| compound | symmetry | case | method | remark | result |
|---|---|---|---|---|---|
| ordered PbSi0.25Ge0.75 | Pmm2 | - | LDA | - | density of states within about 0.2 eV of the Fermi level 0.474 states/eV per atom |
| Mn2CoGe | P4/mmm | +3% biaxial strain in the (001) plane | BEEF-vdW | - | density of states within about 0.2 eV of the Fermi level 1.043 states/eV per atom; mean Fermi velocity 1.594 10⁵ m/s; spin polarisation near the Fermi level -20.87 %; largest spin moment on one atom 2.656 μB; magnetocrystalline anisotropy (positive for an easy axis) 0.160 meV/atom; magnetocrystalline anisotropy per volume (positive for an easy axis) 2.025 MJ/m³ |
| BiTiF6 | R-3 | -0.75% uniaxial deformation along [0001] | PBEsol | - | density of states within about 0.2 eV of the Fermi level 0.839 states/eV per atom; spin polarisation near the Fermi level 99.99 %; largest spin moment on one atom 0.858 μB; energy relative to the unstrained cell 0.019 meV/atom; uniaxial stress, positive in tension -0.174 GPa |
| SrPd2CdAl | I-4m2 | constrained to the SrPd2GaAl lattice | rSCAN | - | density of states within about 0.2 eV of the Fermi level 0.414 states/eV per atom |
| EuSrTi2O6 | I-42m | at 2 GPa | PBEsol+SOC | - | density of states within about 0.2 eV of the Fermi level 0.814 states/eV per atom; largest spin moment on one atom 6.379 μB; largest orbital moment on one atom, in size 0.562 μB |
| layered LiNiO2 | R-3m | at 8 GPa | PBEsol | - | density of states within about 0.2 eV of the Fermi level 0.602 states/eV per atom; mean Fermi velocity 1.691 10⁵ m/s; spin polarisation near the Fermi level 99.91 %; largest spin moment on one atom 0.731 μB |
| RuCu4Al5 | C2/m | - | PBEsol | - | density of states within about 0.2 eV of the Fermi level 0.350 states/eV per atom; shear modulus (Hill average) 70.46 GPa; Young's modulus (Hill average) 179.9 GPa; Poisson's ratio (Hill average) 0.277; longitudinal speed of sound in a polycrystal 6.243 km/s; transverse speed of sound in a polycrystal 3.467 km/s |
| Hf3SSeTe4 | P3m1 | - | LDA | - | density of states within about 0.2 eV of the Fermi level 0.214 states/eV per atom |
| LaNiAs2 | P4/nmm | (001) in-plane biaxial strain of +2% | r²SCAN+SOC | - | density of states within about 0.2 eV of the Fermi level 0.653 states/eV per atom |
| WHfSi3C5 | P3m1 | - | GAM | - | density of states within about 0.2 eV of the Fermi level 0.327 states/eV per atom |
| InBi2 | P6/mmm | -0.8% uniaxial deformation along [1-100] | rev-vdW-DF2 | - | density of states within about 0.2 eV of the Fermi level 0.521 states/eV per atom |
| LaPd2 | Fd-3m | constrained to the YbPd2 lattice | PBEsol | doubtful: two programs disagree under PBEsol | density of states within about 0.2 eV of the Fermi level 0.519 states/eV per atom |
| PbSn2ZnTe4 | P4mm | under 4 GPa | PBEsol | - | density of states within about 0.2 eV of the Fermi level 0.241 states/eV per atom |
| Ta5WCo4 | P4/mmm | - | r²SCAN+rVV10 | - | density of states within about 0.2 eV of the Fermi level 1.030 states/eV per atom |
| delta-Al3Ni2 | - | shear strain of +1.5% between the [1-100] and [11-20] directions | PBEsol | - | density of states within about 0.2 eV of the Fermi level 0.263 states/eV per atom; energy relative to the unstrained cell 0.775 meV/atom; shear stress 1.246 GPa |
| Ba2SrScO6 | Fm-3m | under 8 GPa | OFR2 | - | density of states within about 0.2 eV of the Fermi level 1.317 states/eV per atom |